non-crystalline GeSe₂, reaction Ge-Se + NH3 → Ge-NH2 + H-Se of one molecule with one Ge-Se bond, before the molecule approaches to attack Ge with 4 Se neighbours, at one 2.37 Å bond chosen for a low-lying transition state, the departing Se joined to 2 Ge at 101° to the bond / r2SCAN+rVV10 (remark: a learned potential made the glass) / partial charge of the attacked germanium from Bader analysis 0.97 e / QTAIM charge of the leaving Se atom -0.48 e
ZrF₄(100) in the β phase, reaction Zr* + 4 F* + N2H4(g) → Zr vacancy + ZrF4(N2H4)(g) at a top Zr atom (originally bonded to 6 F), simulation cell with a 1.54 nm² cross-section parallel to the surface / RPBE//r2SCAN+rVV10 (remark: not checked against measurements) / total reaction energy per atom removed -0.01 eV
gaseous NbF5(thf)⁻, doublet, anion of: pentafluoro(tetrahydrofuran)niobium / ωB97X-D3(BJ) / net Hirshfeld charge on the Nb atom 0.73 e / algebraically smallest Hirshfeld charge of an individual fluorine atom -0.39 e / most positive Hirshfeld charge on a single F atom -0.31 e / Hirshfeld charge on the oxolane ligand 0.04 e / Nb Hirshfeld spin population 0.82 / lowest Hirshfeld spin population (N_α − N_β) on one F atom 0.00
the reaction H2O* → OH* + H* on Rh(211) precovered with 1.7 (Cp) per nm², 1.78 nm² cell / harmonic transition-state theory on optB88-vdW//rev-vdW-DF2 (remark: the same calculation in rev-vdW-DF2 missed its lab check on clean surfaces' barriers; the search may have missed a lower arrangement of the layer; any barrier to entering the layer is left out) / log10 of the reactive sticking probability at 300 °C, assuming no blocking by the layer -2.4
bimolecular gas-phase abstraction step NH₂ + Ga(CH₃)₃ → NH₃ + Ga(CH₂)(CH₃)₂ / transition-state theory with Eckart tunneling on PBE0-D3(BJ)//ωB97X-D3(BJ) / decadic logarithm of the reaction rate constant in cm³ per molecule per second at 100 °C in the high-pressure limit -14.2 / decadic logarithm of the reaction rate constant in cm³ per molecule per second at 200 °C in the high-pressure limit -14.0 / decadic logarithm of the reaction rate constant in cm³ per molecule per second at 300 °C in the high-pressure limit -13.8 / decadic logarithm of the reaction rate constant in cm³ per molecule per second at 400 °C in the high-pressure limit -13.6
amorphous In-Ga oxide (In:Ga = 1:5), Ga atom (bonded to 5 O; to 4 O without the defect; 2.87 Å from the defect) at interstitial H (charge +1; as a hydroxyl; nearest metals Ga at 2.3 Å, Ga at 2.5 Å, Ga at 2.6 Å, Ga at 2.7 Å and Ga at 2.9 Å) / r2SCAN meta-GGA (remark: such values missed their lab check; a learned potential made the glass) / C_Q(⁷¹Ga) -17.3 MHz / asymmetry parameter of the nuclear quadrupole interaction 0.56
surface-hydroxylated (0001) α-Al₂O₃ (areal density of bridging OH = 15.3 nm⁻²), F atom (in a molecule with no bond to the surface; bonded to C; one of 6 alike) of intact adsorbed hexafluoroacetylacetone (enol), coverage 0.73 × 10¹⁴ cm⁻² / r2SCAN ΔSCF on r2SCAN+rVV10 geometries (remark: not checked against measurements; at best metastable, as a reacted form is lower; less sure, as electrons probably drifted into a level that the hole pulls down) / F 1s chemical shift relative to F bonded to C in gas-phase Hhfac, mean over 6 alike atoms -0.99 eV / final-state (screening) part of the F 1s shift (relative to F bonded to C in gaseous Hhfac, a mean over 6 such atoms) -0.82 eV
gaseous SbCl2(NHtBu), name: (tert-butylamido)dichloroantimony / ωB97X-D3(BJ) / shortest distance from the central antimony atom to a ligand chlorine atom 2.334 angstrom / longest Sb–Cl distance from the central atom to a ligand 2.369 angstrom / Sb-N internuclear distance 1.978 angstrom / Cl-Sb-Cl bond angle 96 deg / smallest angle subtended at antimony by its chlorine and nitrogen neighbours 92 deg / largest Cl–Sb–N bond angle 101 deg
homogeneous gas reaction in which NiCl₂ oxidatively adds H₂S to afford NiH(SH)Cl₂ / r2SCAN-D4//ωB97X-D3(BJ) (remark: the same calculation in ωB97M-V missed its lab check on transition metals' reaction enthalpies; spin-contaminated; a species has a lower, rearranged form) / enthalpy change of the reaction at 298 K 126.7 kJ mol⁻¹
Ga-Zn-O in the amorphous phase (Ga:Zn at. ratio 1:2), Zn atom (bonded to 5 O at 1.95 to 2.37 Å), undefected host, quenched structure no. 5 / r2SCAN with semicore states (remark: such values missed their lab check; a learned potential made the glass) / ⁶⁷Zn quadrupolar coupling constant C_Q 35.8 MHz
orthorhombic Si₂N₂O in #36, P_Si-P_Si complex, charge -1, spin 1/2, about C1 symmetry, nucleus: Si with 1 O at 1.63 Å and 3 N at 1.71 to 1.74 Å, 2.98 Å from the atom with the most spin / HSE06 hybrid DFT (remark: this charge is never the stable one) / N↑ − N↓ in the atom's Voronoi cell 0.013 electrons / site-projected net spin of s character (PAW sphere) 0.006 electrons / atomic p spin population ρ_p (PAW sphere) 0.006 electrons / atomic d spin population ρ_d (PAW sphere) 0.001 electrons
freestanding Hf₀.₅Zr₀.₅O₂ membrane with (010) faces and 6 cation layers, derived from the polar oIII polymorph (Pca2_1), [001] polar axis, layer-by-layer Hf/Zr ordering, peroxide-type O adsorption on both faces (2 added O per face per 27 Å²) / r2SCAN+rVV10 (remark: not checked against measurements) / mean cation q_Bader (cation layer 1 from the higher-E_vac face) 2.59 e / mean cation q_Bader (cation layer 2 from the higher-E_vac face) 2.67 e / mean cation q_Bader (cation layer 3 from the higher-E_vac face) 2.67 e / mean cation q_Bader (cation layer 4 from the higher-E_vac face) 2.67 e / mean cation q_Bader (cation layer 5 from the higher-E_vac face) 2.67 e / mean cation q_Bader (cation layer 6 from the higher-E_vac face) 2.66 e
gaseous TeO2Cl, name: chlorodioxotellurium / binary-encounter-Bethe (BEB) theory on G0W0 levels//ωB97X-D3(BJ) (remark: not checked against measurements) / electron-impact total ionization cross section (TICS) at 12 eV 0.121 Å² / electron-impact total ionization cross section (TICS) at 15 eV 1.18 Å² / electron-impact total ionization cross section (TICS) at 20 eV 3.53 Å² / electron-impact total ionization cross section (TICS) at 30 eV 6.83 Å² / electron-impact total ionization cross section (TICS) at 50 eV 9.75 Å² / electron-impact total ionization cross section (TICS) at 70 eV 10.5 Å²
cubic BeTe in #216, under [110] uniaxial tensile stress / r2SCAN meta-GGA / min. phonon freq. (20% tensile strain, small-supercell q-points, excl. Γ acoustic modes, imaginary if < 0) 2.03 THz
the reaction HCOOH* → COOH* + H* on Mo(110) precovered with 2.9 (CH3)3CN per nm², 1.75 nm² cell / harmonic transition-state theory on optB88-vdW//rev-vdW-DF2 (remark: the same calculation in rev-vdW-DF2 missed its lab check on clean surfaces' barriers; any barrier to entering the layer is left out) / log10 of the reactive sticking probability at 300 °C, assuming no blocking by the layer 0.0
gas-phase reaction Hf(MeCp)2(CH3)2 + cyclo[OSiH2OSiH2OSiH2] → Hf(OSiH2OSiH2OSiH2(cyclo[C(CH3)CHCHCHCH]))(MeCp)(CH3)2, second reactant: a molecular model of a siloxane ring of three Si; surface modeled: silica / transition-state theory with Eckart tunneling on PW6B95-D3(BJ)//ωB97X-D3(BJ) (remark: not checked against measurements; another of the model's groups binds in the highest saddle, which may lie too low) / decadic logarithm of the reaction rate constant in cm³ per molecule per second at 100 °C in the high-pressure limit -41.1 / decadic logarithm of the reaction rate constant in cm³ per molecule per second at 200 °C in the high-pressure limit -35.8 / decadic logarithm of the reaction rate constant in cm³ per molecule per second at 300 °C in the high-pressure limit -32.3 / decadic logarithm of the reaction rate constant in cm³ per molecule per second at 400 °C in the high-pressure limit -29.8
supported Ag_3 cluster on W(110) with a half-monolayer (2×1) adlayer of O in 3-fold hollows, minimum-energy piled-up or vertical arrangement / r2SCAN+rVV10 / shortest Ag-Ag internuclear distance in the cluster 2.66 angstrom / shortest interatomic distance to W in the surface 2.82 angstrom / overall charge state of the cluster from Bader charge analysis -0.07 e / sum of the Hirshfeld spin moments of the cluster atoms 0.0 Bohr magnetons / adhesion energy from a single-point free-cluster reference at the supported geometry (positive if bound) 4.44 eV
Os2Al3 in I4/mmm, free-standing 1.06 nm diameter [100] nanowire, 20 atoms per repeat, as Al12Os8 / RPBE on rescaled r2SCAN geometries (remark: functionals differ widely on its moments) / largest local magnetic moment on any atom 0.55 Bohr magnetons / lowest site magnetic moment (largest moment taken as positive) -0.01 Bohr magnetons / summed site magnetic moments Σm_i per 20-atom cell 0.94 Bohr magnetons
atomic Si adsorbed on Si-terminated Mo3Si(110) precovered with 17.7 Si per nm², 1.35 nm² of surface per periodic cell / rev-vdW-DF2 (remark: this method missed its lab check on clean surfaces; the surface itself rearranges; the search may have missed a lower arrangement of the layer) / formation energy with SiH₄(g) and H₂(g) as reference states -0.09 eV / coverage-induced change in adsorption energy from the clean surface (positive if weaker) 0.49 eV
cubic GaAs in #216, (111)-oriented surface, 19.6 Å slab model cleaved between layers separated by 2.46 Å to expose gallium and arsenic on opposite faces, atomic positions optimized in the 1×1 cell / r2SCAN meta-GGA (remark: may depend on the slab's thickness) / vacuum work function (on the side cut with Ga outermost) 4.1 eV / vacuum work function (on the side cut with As outermost) 5.4 eV
SiO₂(101) surface (α-cristobalite) bearing 4.9 OH/nm² as single silanols, reaction O-WF5* + BH3 → O-WHF4* + BH2F (ligand swap with a co-reactant; following O-H* + WF6 → O-WF5* + HF; the grafted W is bonded to one O of the surface), cell cross-section 1.63 nm² parallel to the surface / r2SCAN+rVV10 / W-H bond length of the newly formed bond in the product 1.68 angstrom
fluorinated ZnO(101̄0) in the wurtzite structure, 11.9×10¹⁴ F/cm², ligand transfer F* + CH3OH → OCH3* + HF, which hands OCH3 to a top Zn atom (originally bonded to 4 F and 1 O), simulation cell with a 1.34 nm² cross-section parallel to the surface / transition-state theory on HSE06-D3(BJ)//r2SCAN+rVV10 (remark: r2SCAN+rVV10 missed its lab check on barriers; a higher saddle may lie on the way; the products lie above the transition state; the surface is metastable, as it has a lower form) / base-10 logarithm of the forward rate per unoccupied site in s⁻¹, from the gas at 1 Torr, 150 °C 4.4 / base-10 logarithm of the forward rate per unoccupied site in s⁻¹, from the gas at 1 Torr, 250 °C 4.0 / base-10 logarithm of the forward rate per unoccupied site in s⁻¹, from the gas at 1 Torr, 350 °C 3.8 / log10 of the rate constant (s⁻¹) from the adsorbed state at 150 °C 7.4 / log10 of the rate constant (s⁻¹) from the adsorbed state at 250 °C 8.7 / log10 of the rate constant (s⁻¹) from the adsorbed state at 350 °C 9.5
monoclinic InGaZnO₄ in #10, N_O-N_O complex, Ga and Zn ordered in rows, charge +2, spin 1, on the O site with 2 Ga and 2 Zn at a mean 1.99 Å and the O site with 3 In and 1 Zn at a mean 2.12 Å, about C1 symmetry, nucleus: N with 1 N at 1.29 Å, 1 Ga at 2.00 Å and 2 Zn at 2.08 to 2.19 Å, part of the defect, 1.29 Å from the atom with the most spin / DD-PBE0 on HSE06 geometries (remark: the ground state is unsure) / isotropic part of the nitrogen-14 hyperfine tensor 12.7 MHz / dipolar hyperfine coupling T of ¹⁴N (A∥ = A_iso + 2T) -9.27 MHz / C_Q(¹⁴N) 1.29 MHz / N↑ − N↓ in the atom's Voronoi cell 0.684 electrons
rutile SnO2 in P42/mnm, N on O's site next to Zn on Sn's site, charge -2, spin 1/2, about C2v symmetry, nucleus: Zn with 1 N at 2.06 Å and 5 O at 2.06 to 2.14 Å, part of the defect, 2.06 Å from the atom with the most spin / HSE06 hybrid DFT (remark: the isotropic part lacks core polarization) / ⁶⁷Zn A-tensor principal value closest to zero -17.7 MHz / principal component of A(⁶⁷Zn) with the second-largest absolute value -18.4 MHz / principal component of A(⁶⁷Zn) with the largest absolute value -20.2 MHz
loss of one H atom from adsorbed CHCHO to the Ir(100) surface, leaving CHCO* and H* / rev-vdW-DF2 (remark: the saddle has no imaginary mode on a rigid slab; the saddle is mainly another motion than the bond's breaking) / C-H separation at the saddle point for the dissociating bond 1.14 angstrom / net Bader charge on the adsorbate in the activated complex -0.52 e / ΔE_ZPE‡ for the forward reaction -0.08 eV
Si vacancy with added 2 H near the interface of pseudomorphic Si0.75Ge0.25 on Si(001), at a depth of 3.4 Å in the Si₀.₇₅Ge₀.₂₅ from interface 1 / TASK (remark: one site in one model; shallow levels aren't counted) / q(E_F = E_VBM), Si₀.₇₅Ge₀.₂₅ 0.00 e / stable charge state for the Fermi level at the Si₀.₇₅Ge₀.₂₅ conduction band minimum -1 e
the reaction Zn(C2H5)2* → Zn(C2H5)* + C2H5* on Co(0001) / rev-vdW-DF2 (remark: this method missed its lab check; it probably has a faster way to split; no saddle, as the path falls straight to the products; a reactant or product has no intact minimum) / apparent activation energy along the proposed path, relative to the reactant in the gas phase -0.81 eV
bixbyite In₂O₃ in #206, Zn_In, 6-fold O-coordinated In site, mean distance 2.19 Å, total magnetic moment 1 μB for q = 0 and 0 μB for q = -1, metastable configuration for q = 0 / DD-r2SCAN (remark: the same atoms are lower as another defect; the host also self-traps holes; such barriers missed their lab check, and real ones can be far lower) / Marcus barrier height for hole trapping at the defect with charge -1 0.02 eV
cubic WN in #221, bound He–vacancy pair, with the vacancy on the N site, / r2SCAN+rVV10 on rescaled r2SCAN geometries (remark: not checked against measurements; a site further from the vacancy may bind it more) / log₁₀(N_vac/N_host) for a trapped He fraction of 0.5 at T = 100 °C -1.8 / log₁₀(N_vac/N_host) for a trapped He fraction of 0.5 at T = 400 °C -1.5 / log₁₀(N_vac/N_host) for a trapped He fraction of 0.5 at T = 800 °C -1.4
Ga-Zn-O in the amorphous phase (Ga:Zn at. ratio 5:1), O atom (bonded to 2 Ga and 2 Zn; to 2 Ga and 1 Zn without the defect; 2.56 Å from the defect) at an O vacancy holding one H (charge -1; as H on metal; the missing O was bonded to 2 Ga and 1 Zn; nearest metals Ga at 1.4 Å, Ga at 1.8 Å, Zn at 2.8 Å, Ga at 3.2 Å and Ga at 3.3 Å) / HSE06 on r2SCAN geometries (remark: such values missed their lab check; a learned potential made the glass; metals trap two of the electrons) / ¹⁷O quadrupolar coupling constant C_Q 2.85 MHz
reaction Co(iPr-amd)2(g) + 2 SiH2Cl2(g) → CoSi2(s) + 2 CH3CH(CH3)NCCH2(g) + 2 CH3CN(g) + C2H4(g) + 3 H2(g) + 4 HCl(g), iPr-amd: N,N'-diisopropylacetamidinate / ωB97M(2) with measured sublimation enthalpies and rev-vdW-DF2's formation energy of the solid (remark: the same calculation in ωB97M-V missed its lab check) / reaction enthalpy at 298 K 7.53 eV
Ni(CH2CHCH2)Cp adsorbed on Al-terminated Ni2Al3(10-11) / rev-vdW-DF2 (remark: this method missed its lab check on binding energies) / harmonic free energy of adsorption at 10 Pa and 200 °C 0.14 eV / harmonic free energy of adsorption at 10 Pa and 300 °C 0.41 eV / harmonic free energy of adsorption at 10 Pa and 400 °C 0.68 eV